{"compound": "O diffusion along the coincidence interface of Mo(110) with two sheets of graphene", "system": "16:22 coincidence cell, 6.2° rotation, graphene strained -0.1% and -2.6%", "method": "rev-vdW-DF2", "remark": "the same calculation in r2SCAN missed its lab check; an idealized interface", "interstitial O Em ∥ [-111] [eV]": 1.72, "interstitial O Em ∥ [1-12] [eV]": 1.72}